First-principles data

At the PBEsol level, monoclinic BaSr2WO6 (C2/m) (remark: doubtful: the cell and its end members may not have kept one structure) shows a ΔE_mix vs. C2/m Ba3WO6 and C2/m Sr3WO6 of 55.40 meV/atom.